DFT results

Calculations on C34H22S4 (space group C2/m) (at 1.5 GPa) with DFT-LDA yield a directionally averaged hole effective mass (harmonic mean) of 0.953 m0.

With SevenNet-0 (machine-learned potential), we obtain for YIrAgAl5 (space group C2/m, monoclinic) an average volume per atom of 18.4 A^3/atom.

With GGA-PBEsol, we obtain for ordered In0.4Al0.6As0.2P0.8 (space group R3m, rhombohedral) ((0001) in-plane biaxial strain of +0.8%) a directionally averaged hole effective mass (harmonic mean) of 0.251 m0, a ΔE vs. the undeformed cell of 1.410 meV per atom and a ⟨σ∥⟩ (tension positive) of 1.226 GPa.

Calculations on ordered SnCd2Se1.5Te1.5 (space group Cm, monoclinic) with optB88-vdW yield an electron effective mass of 0.36 m0.

With DFT-LDA, we obtain for PI5 (space group P4/nmm) (remark: doubtful) a density of states within about 0.4 eV of the Fermi energy of 0.762 states/eV per atom.

Calculations on CaZnSi (space group P63/mmc) (-0.75% biaxial strain in the (0001) plane) with GGA-PBEsol yield an average volume per atom of 20.3 A^3/atom.

Calculations on V6Ga2C (space group I4/mmm, tetragonal) ((100) in-plane biaxial strain of -0.75%) with BEEF-vdW (remark: doubtful: the cells may differ in a second way, such as a distortion that only some of them made, so their differences needn't come from the stated change) yield a density of states within about 0.2 eV of the Fermi energy of 0.793 states/eV per atom.

With rev-vdW-DF2, we obtain for ordered Ta0.5Nb0.5S2 (space group P2/m, monoclinic) a density of states within about 0.2 eV of the Fermi energy of 0.528 states/eV per atom.